First-principles data

ωB97M-V//ωB97X-D3(BJ) run on loss of CHF2 from gas-phase CHF2CF2CH2F⁺ to form CH2FCF2⁺, parent molecule: 1,1,2,2,3-pentafluoropropane (remark: not checked against measurements) finished: ΔE of dissociation at 0 K = 0.97 eV